{"formula": "Si", "case": "platinum–oxygen defect pair (Pt(Si)–O(i)), lowest-energy structure taken separately for each charge", "xc": "HSE06", "formation enthalpy change ΔHf of the defect (q = +1, EF = E_VBM) at -1.5% hydrostatic volumetric strain [meV]": 102, "formation enthalpy change ΔHf of the defect (q = +1, EF = E_VBM) at +1.5% hydrostatic volumetric strain [meV]": -98, "change in defect formation energy at +1% strain under uniaxial stress along [110] for charge state +1, most favorable orientation, Fermi level at the VBM [meV]": -90}
{"formula": "gas-phase conversion of WO(NH2)3Cl to WO(NH2)4 via protonolysis by NH3 with release of HCl", "xc": "CCSD(T)//ωB97X-D3(BJ)", "remark": "the same calculation in ωB97M-V missed its lab check on transition metals' reaction enthalpies", "enthalpy change from reactants to products at 298 K [kJ/mol]": 99.3}